{"formula": "amorphous Al2O3 with 7.2 OH per nm²", "case": "MoCl5 adsorbed on a full inhibitor layer of pivalic acid (bound by tBuCOOH + OH* → C5H9O2* + H2O; 3.6 per nm²), 1.11 nm² cell", "xc": "transition-state theory on optB88-vdW//r²SCAN+rVV10", "remark": "not checked against measurements; one patch of a glass that a learned potential made; the slab has a lower form; with estimated vibrations", "log10 of the rate constant of molecular desorption in s⁻¹ (250 °C)": 12.4}
{"formula": "bare ruthenium(0001)", "case": "(cyclopentadienyl)tris(dimethylamido)hafnium adsorbed on a full inhibitor layer of acetic acid (bound by AcOH → C2H3O2* + ½ H2; 7.6 per nm²), less one molecule per cell,, 1.57 nm² cell", "xc": "transition-state theory on optB88-vdW//r²SCAN+rVV10", "remark": "not checked against measurements; with estimated vibrations", "log10 of the rate constant of molecular desorption in s⁻¹ (150 °C)": 10.8, "log10 of the rate constant of molecular desorption in s⁻¹ (250 °C)": 12.4}
{"formula": "amorphous HfO₂ with 6.7 OH/nm²", "case": "inhibitor layer of trimethylamine (bound by NMe3 → NMe3*), 1.19 nm² cell, 0.8 molecules per nm²", "xc": "transition-state theory on rev-vdW-DF2//r²SCAN+rVV10", "remark": "r2SCAN+rVV10 missed its lab check on layers' densities and losses; one patch of a glass that a learned potential made; this layer may not form", "log10 of the rate constant of molecular desorption in s⁻¹ (150 °C)": 7.0, "log10 of the rate constant of molecular desorption in s⁻¹ (250 °C)": 9.0, "log10 of the rate constant of molecular desorption in s⁻¹ (350 °C)": 10.3, "log10 of the rate constant of molecular desorption in s⁻¹ (450 °C)": 11.2}
{"formula": "amorphous SiO2 with 4.1 OH per nm²", "case": "methoxo(methyl)bis(methylcyclopentadienyl)hafnium adsorbed on a full inhibitor layer of (dimethylamino)trimethylsilane (bound by SiMe3(NMe2) + H* → SiC3H9* + C2H7N; 2.8 per nm²), 1.45 nm² cell", "xc": "transition-state theory on r²SCAN+rVV10", "remark": "not checked against measurements; one patch of a glass that a learned potential made; the slab has a lower form; with estimated vibrations", "log10 of the rate constant of molecular desorption in s⁻¹ (150 °C)": 11.7}
{"formula": "bare copper(111)", "case": "HfCl4 adsorbed on a full inhibitor layer of butylphosphonic acid (bound by BuPO3H2 → PC4H10O3* + ½ H2; 5.4 per nm²), 1.48 nm² cell", "xc": "transition-state theory on optB88-vdW//r²SCAN+rVV10", "remark": "not checked against measurements; with estimated vibrations", "log10 of the rate constant of molecular desorption in s⁻¹ (150 °C)": 12.7}
{"formula": "bare TiN(100) slab", "case": "tetrakis(dimethylamido)hafnium adsorbed on a full inhibitor layer of butanal (bound by butanal → C4H7O* + ½ H2; 5.6 per nm²), 1.78 nm² cell", "xc": "transition-state theory on r²SCAN+rVV10", "remark": "not checked against measurements; with estimated vibrations", "log10 of the rate constant of molecular desorption in s⁻¹ (150 °C)": 12.4}
{"formula": "OH-terminated disordered RuO₂ layer on Ru(0001) at 3.8 OH/nm², modelling native ruthenium oxide", "case": "MoCl5 adsorbed on a full inhibitor layer of (dimethylamino)trimethylsilane (bound by SiMe3(NMe2) + H* → SiC3H9* + C2H7N; 2.5 per nm²), 1.57 nm² cell", "xc": "transition-state theory on rev-vdW-DF2//r²SCAN+rVV10", "remark": "not checked against measurements; its electronic state is in doubt; one patch of a glass that a learned potential made; with estimated vibrations", "log10 of the rate constant of molecular desorption in s⁻¹ (250 °C)": 12.4}
{"formula": "hydroxylated monoclinic ZrO₂(-111) with 4.5 bridging OH nm⁻²", "case": "MoCl5 adsorbed on a full inhibitor layer of (dimethylamino)trimethylsilane (bound by SiMe3(NMe2) + H* → SiC3H9* + C2H7N; 3.0 per nm²), 1.33 nm² cell", "xc": "transition-state theory on HSE06-D3(BJ)//r²SCAN+rVV10", "remark": "not checked against measurements; with estimated vibrations", "log10 of the rate constant of molecular desorption in s⁻¹ (250 °C)": 12.6}
{"formula": "β-Si3N4(0001) with 6.0 Cl and 6.0 NH per nm²", "case": "butanethiol adsorbed, 1.50 nm² cell", "xc": "transition-state theory on HSE06-D3(BJ)//r²SCAN+rVV10", "remark": "not checked against measurements", "log10 of the rate constant of molecular desorption in s⁻¹ (150 °C)": 12.6}
{"formula": "bare Pt(111)", "case": "tricarbonyl(trimethylenemethane)ruthenium adsorbed on a full inhibitor layer of ethanol (bound by EtOH → C2H5O* + ½ H2; 4.2 per nm²), 1.67 nm² cell", "xc": "transition-state theory on optB88-vdW//r²SCAN+rVV10", "remark": "not checked against measurements; the reference layer relaxed to a lower form; with estimated vibrations", "log10 of the rate constant of molecular desorption in s⁻¹ (150 °C)": 11.9, "log10 of the rate constant of molecular desorption in s⁻¹ (250 °C)": 13.0}
{"formula": "2×1-reconstructed Si(100) with both atoms of each dimer terminated by one H apiece", "case": "aniline adsorbed, 1.18 nm² cell", "xc": "transition-state theory on rev-vdW-DF2//r²SCAN+rVV10", "remark": "not checked against measurements", "log10 of the rate constant of molecular desorption in s⁻¹ (150 °C)": 12.9}
{"formula": "bare tungsten(110)", "case": "tetrakis(tert-butoxo)hafnium adsorbed on a full inhibitor layer of butylphosphonic acid (bound by BuPO3H2 → PC4H10O3* + ½ H2; 5.4 per nm²), less one molecule per cell,, 1.48 nm² cell", "xc": "transition-state theory on optB88-vdW//r²SCAN+rVV10", "remark": "not checked against measurements; the reference layer relaxed to a lower form; with estimated vibrations", "log10 of the rate constant of molecular desorption in s⁻¹ (150 °C)": 8.6, "log10 of the rate constant of molecular desorption in s⁻¹ (250 °C)": 10.9, "log10 of the rate constant of molecular desorption in s⁻¹ (350 °C)": 12.5}
{"formula": "bare Mo(110)", "case": "Mo(CO)6 adsorbed on a full inhibitor layer of pyridine (bound by pyridine → C5H4N* + ½ H2; 4.6 per nm²), 1.54 nm² cell", "xc": "transition-state theory on optB88-vdW//r²SCAN+rVV10", "remark": "not checked against measurements; with estimated vibrations", "log10 of the rate constant of molecular desorption in s⁻¹ (150 °C)": 11.0, "log10 of the rate constant of molecular desorption in s⁻¹ (250 °C)": 12.0, "log10 of the rate constant of molecular desorption in s⁻¹ (350 °C)": 12.7}